DFT results

gamma-SeO2, +5.4% shear strain between [001] and [100] by HSE06+BSE → lowest direct exciton binding energy 1.001 eV, E_opt (first bright exciton) 4.266 eV, 589 nm refractive index with excitonic contributions included 2.208 [measured: unstrained SeO2 (P42/mbc): refractive index = 1.76 (at 589 nm)]
orthorhombic Hf1 O8 Si1 Ti2 in No. 59 by GAM (remark: doubtful: it includes the strain energy of another functional's geometry) → ΔEf -2.54 eV/atom
monoclinic As4 Ga2 Sr3 in No. 15 by r2SCAN+D4 → calculated energy band gap 1.07 eV
Mg2AlSbN4 in Pmn21, +0.75% uniaxial strain along [001] by hybrid DFT (HSE06) → calculated minimum vertical band gap 3.119 eV, hole eff. mass (directional harmonic avg.) 1.290 m_e, E(ε) − E(0) 0.434 meV/atom, applied uniaxial stress (σ > 0 for tension) 1.660 GPa
rhombohedral Ca2 O6 Sr1 U1 in No. 148 by DFT (PBEsol) → V/N 15.5 Å³/atom
tetragonal Li1 Na1 O4 W1 in No. 82 by DD-RSH-CAM → calculated energy band gap 9.29 eV
tetragonal Br2 Cl2 Cs2 Mg1 in No. 139 by hybrid DFT (HSE06) → a-axis length 5.191 Å, c lattice constant 17.79 Å, calculated density 3.608 g/cm3, nearest-neighbor distance averaged over all atoms 2.898 Å
Zr4IrPdP2 in Pm by PET-OMat-S (machine-learned potential) (remark: without LO-TO splitting) → highest-frequency Γ mode without LO–TO splitting 310 1/cm
InRhF6 in R-3 by hybrid DFT (HSE06) → calculated energy band gap 3.85 eV
rhombohedral P4 Te3 in No. 166 by DFT-LDA → calculated energy band gap 0.00 eV
tetragonal Cd2 S2 Se1 Sn1 in No. 107, +1.5% biaxial strain in the (110) plane by SCAN+rVV10 → electronic density of states near the Fermi level (within about 0.2 eV) 0.125 states/eV per atom
orthorhombic Al3 Mn2 Pt1 in No. 47, spins parallel by HISS → magnetic moment 1.28 μ_B/atom
tetragonal Ag2 Au1 Ni1 in No. 123, at 3 GPa by DFT (r2SCAN) → V/N 15.2 Å³/atom
hexagonal Al1 C2 Ru1 Ti4 in No. 187 by DFT (r2SCAN) → calculated density 5.392 g/cm3, nearest-neighbor distance averaged over all atoms 2.272 Å, a-axis length 3.021 Å, c lattice constant 13.38 Å, ⟨d⟩ from the Ti site to its 3 NNs 2.116 Å
rhombohedral Co4 Ir3 in No. 160, +2% uniaxial strain along [1-100], other dimensions held by hybrid DFT (HSE06) → electronic density of states near the Fermi level (within about 0.2 eV) 0.420 states/eV per atom, spin polarization P close to the Fermi level -17.44 %, largest local magnetic moment (spin contribution) 2.239 Bohr magnetons
monoclinic Cr1 Ru2 in No. 12, -2.4% biaxial strain in the (001) plane by DFT (r2SCAN) → distance from ruthenium to the furthest atom in its first coordination sphere 2.701 Å, ε⊥ (normal to the (001) plane) 1.985 %
orthorhombic Ni3 Pt5 in No. 65 by EAM (force field) → bulk modulus B0 234 GPa
monoclinic Fe1 Ni4 Pd4 in No. 12 by EAM (force field) (remark: without LO-TO splitting) → highest-frequency Γ mode without LO–TO splitting 245 1/cm
ilmenite-type ZnSiO3 in R-3, +2.4% uniaxial strain along [0001] by DFT (PBEsol) (remark: doubtful) → hole eff. mass (directional harmonic avg.) 2.967 m_e
tetragonal Ga5 Os1 U1 in No. 123, +1% biaxial strain in the (100) plane by DFT (PBEsol) → V/N 17.9 Å³/atom
trigonal Al6 B1 Ga1 N8 in No. 156 by DFT (r2SCAN) → conduction-band effective mass 0.33 m_e
orthorhombic Cr1 Ru2 Y2 in No. 71 by HSE12 (remark: doubtful: it relaxed to a cell whose proportions differ from the given one's by over 8%) → electronic density of states near the Fermi level (within about 0.2 eV) 0.512 states/eV per atom
monoclinic ordered Mg0.4Zn0.6Se0.6Te0.4 in No. 8 by hybrid DFT (HSE06) → calculated energy band gap 2.35 eV
tetragonal Ge2 Y1 in No. 141 by DFT (r2SCAN) → elastic constant C33 132.3 GPa, elastic constant C44 10.30 GPa, Poisson's ratio from the Hill-averaged bulk and shear moduli 0.351